Computed values

Task: estimate the PET-OMat-S (machine-learned potential) result for a neutral lithium antisite on the niobium site in ferroelectric LiNbO3 in R3c (40-atom simulation cell, with respect to the elemental phases).
Answer: formation enthalpy 11.11 eV

Q: What does DFT (LDA) give for oxygen-site fluorine (site 7 of 8) in monoclinic NbWTi2O8 in Pm (12.5% F substitution)?
A: The density of states within about 0.4 eV of the Fermi energy is 0.484 states/eV per atom.

Q: What does HSE06@PBE give for a neutral gallium antisite on the aluminum site (site 3 of 3) in monoclinic In2GaAl3N6 in Cm (36 atoms per supercell)?
A: The calculated largest energy gap near the Fermi level is 2.575 eV and the calculated gap between the highest occupied and lowest unoccupied levels is 2.575 eV.

Task: estimate the DFT (PBE) result for the (11-20) surface of ZnSiN2 in R3m (7.6 Å film).
Answer: E_vac − E_CBM 4.32 eV